Crystal & Space group & Method & Remark & Result \\
\hline
CoRu & R-3m & PET-OMat-S (machine-learned potential) & not the ground state & mean atomic volume 12.4 Å³/atom \\
InGaAlN$_3$ & P3m1, No. 156 & hybrid DFT (HSE06) & - & calculated VBM–CBM gap 1.97 eV \\